DFT results

transition-state theory on r²SCAN+rVV10 gives the reaction O-H* + HfCl4 → O-HfCl3* + HCl at a full inhibitor layer of aniline (bound by aniline + OH* → C6H6N* + H2O; 4.2 per nm²), less one molecule per cell, on amorphous HfO2 with 6.7 OH per nm² (1.19 nm² cell, gas at 10 Pa) (remark: not checked against measurements; from a constrained structure, not a true saddle; one patch of a glass that a learned potential made; the top may be a constrained point on the way into the layer; with estimated vibrations) a log10 of the reaction probability per collision (250 °C) of -1.0.
rev-vdW-DF2//r²SCAN+rVV10 predicts that the reaction O-H* + Mo(NtBu)2(NMe2)2 → O-Mo(NtBu)2(NMe2)* + HNMe2 (with further changes of bonds; Mo(NtBu)2(NMe2)2 = bis(tert-butylimido)bis(dimethylamido)molybdenum) on O-terminated TiN(111) with 1 ML O on the sites of the next N layer and H on 1/3 of the O atoms (1.62 nm² supercell) (remark: not checked against measurements; a structure isn't fully relaxed; other bonds change too) has a reaction energy (from the separated reactants to the adsorbed products) of -2.30 eV and a desorption energy of the gaseous product of 0.68 eV.
HSE06-D3(BJ)//r²SCAN+rVV10 gives the reaction O-H* + Si(NCO)4 → O-Si(NCO)3* + HNCO at a full inhibitor layer of (dimethylamino)trimethylsilane (bound by SiMe3(NMe2) + H* → SiC3H9* + C2H7N; 2.8 per nm²), less one molecule per cell, on a-SiO2 with an OH site density of 4.1 sites/nm² (1.45 nm² supercell) (remark: not checked against measurements; one patch of a glass that a learned potential made; the slab has a lower form) a transition-state energy (relative to the separated reactants) of 0.77 eV, an activation barrier (from the adsorbed state) of 1.69 eV, a shift of the transition-state energy by the inhibitor (inhibited less uninhibited surface, each at its best site) of 0.53 eV, a reaction energy (from the separated reactants to the adsorbed products) of -0.86 eV and a reaction energy (from the separated reactants to the separated products) of -0.43 eV.